Computed values

We ran PET-OMat-S (machine-learned potential) on trigonal MnCdSn2N2P2 in P3m1 (1/1 superlattice) and found that its formation energy from the elements is 0.24 eV atom⁻¹.